L12-ordered Fe3Pt (111), film thickness 4.2 Å; DFT (PBE) (remark: doubtful: it includes the strain energy of another functional's geometry); surface energy: 1.86 J/m²
orthorhombic ordered In0.5Ga0.5Se in Pmn2_1; MACE-MPA-0+D3(BJ) (machine-learned potential); shear modulus (Hill average): 18.55 GPa; Young's modulus (Hill average): 46.55 GPa; Poisson's ratio (Hill average): 0.255
Ge2 Si4 Ta3, (001)-oriented slab, thickness ≈ 13 Å, indexed as {0001} in the underlying hexagonal cell; DFT-LDA; work function: 4.64 eV
epsilon-FeSi-type nickel monosilicide (001), film thickness 6.8 Å; DFT (PBE); mean distance to the nearest neighbour: 2.325 Å; distance between the film's outermost nuclei: 5.359 Å; shortest distance between two atoms: 2.294 Å
orthorhombic As2 Cd1 Rb1 Y1 (010) in Cmc2_1, film thickness 22.5 Å; PBE+rVV10L; electron affinity: 3.21 eV
monoclinic O8 Sc1 Ta2 Y1 in P2; MACE-MPA-0 (machine-learned potential); shear modulus (Hill average): 53.10 GPa; Young's modulus (Hill average): 141.9 GPa; highest zone-centre vibration of the computed cell: 791.0 cm⁻¹; energy of mixing from YTaO4 and ScTaO4 in the P2/c structure: 14.49 meV/atom; Poisson's ratio (Hill average): 0.336; longitudinal speed of sound in a polycrystal: 5.608 km/s
cotunnite-type calcium hydride in Pnma, Lu_Ca defect, 1 out of 8; PW91 (remark: doubtful); net spin moment of the cell: 0.137 μB; largest spin moment on one atom: 0.014 μB
HfZrSi2S2 in Imma; DFT (r2SCAN); volume: 16.8 Å³ per atom